DFT results

| formula | theory | remark | result |
|---|---|---|---|
| surface reaction Ru(CF3C(O)CC(CF3)O)_ads → Ru_ads + CF3C(O)CC(CF3)O_ads on Ru(0001) | RPBE//rev-vdW-DF2 | the saddle has no imaginary mode on a rigid slab | transition-state energy relative to the adsorbed reactant 0.38 eV |
| elementary step MoOF4* + * → MoF4* + O* on Mo(110) | optB88-vdW//rev-vdW-DF2 | the same calculation in rev-vdW-DF2 missed its lab check; the barrier may be too low, as DFT didn't follow the whole path; it probably has a faster way to split | transition-state energy relative to the adsorbed reactant 0.12 eV; transition-state energy relative to the gas-phase reactant -3.59 eV |